First-principles data

SOGGA predicts that TaNb2CN2 (P-6m2) has an electronic DOS in a window of about ±0.4 eV centered on the Fermi energy of 0.344 states/eV per atom.
SevenNet-l3i5 (machine-learned potential) predicts that Rh5CuAl6 (Immm) (remark: without LO-TO splitting) has a highest phonon wavenumber at q = 0 (without LO–TO splitting) of 338 cm-1.